crystal; space group; case; theory; remark; mean electron effective mass [electron masses]; measured
Zn2MgO3; P3m1; -; GGA-PBE; -; 0.22; -
SnZnO2; P4/nmm; -; PBE+D3(BJ); -; 0.38; -
AgPO3; R3m; -; rev-vdW-DF2; -; 0.43; -
Mg4CBr4; I4/mmm; -; r²SCAN; -; 0.17; -
InYGeSiO7; P1; +1% biaxial strain in the (001) plane; GGA-PBEsol; -; 0.39; -
SnTiS4; P3m1; -1.5% uniaxial strain along [11-20]; vdW-DF-C09; doubtful: the gap is so narrow that the bands may be inverted; 0.69; -
HfSiC2; P3m1; -; GGA-PBEsol; -; 0.34; -
Ti3SrBa2O9; Cmmm; at 10 GPa; GGA-PBEsol; -; 0.53; -
Mg3P2; P-3m1; -; GGA-PBEsol; -; 0.33; -
Mo4SSeTe6; Pm; +0.5% uniaxial strain along [010]; PBE+D3(BJ); doubtful; 0.56; -
monoclinic ZrLi2O3; -; +1% biaxial strain in the (001) plane; RPBE; -; 0.78; -
BiLiRb2Cl6; P4/mmm; -; GGA-PBE; -; 0.24; -
SnAl2MgO6; R32; -; optB86b-vdW; -; 0.33; -
Li2GeS3; Cmc21; -; rSCAN; -; 0.74; -
α-PbO2-type SnO2; Pbcn; -; SCAN; -; 0.20; SnO2 (rutile, P42/mnm): electron mass 0.24 m_e
In2O3; Pbca; +2.25% shear strain between [100] and [001]; r²SCAN+D3(BJ)-ATM; -; 0.18; unstrained In2O3 (Ia-3): electron mass 0.3 m_e (crystalline)
Ga5PAs4; R3m; +1.5% biaxial strain in the (0001) plane; LDA; doubtful: the gap is so narrow that the bands may be inverted; 0.02; -
HgMgS2; R3m; -; r²SCAN+rVV10; -; 0.12; -
Mo2W2S7Se; -; 2D sheet; GGA-PBEsol; -; 0.41; -
La2Si2O7; P21/m; +1% biaxial strain in the (001) plane; r²SCAN; doubtful: two programs disagree under PBEsol; 0.92; -
CdF2; P3121; -; LDA; -; 0.33; CdF2 (Fm-3m): electron mass 0.4 m_e
defect chalcopyrite Al2ZnSe4; -; -3% uniaxial strain along [001]; LDA; -; 0.17; -
B3 AlP; -; -1.6% biaxial strain in the (001) plane; GGA-PBE; -; 0.33; -
InYN2; P-4m2; -; r²SCAN; -; 0.23; -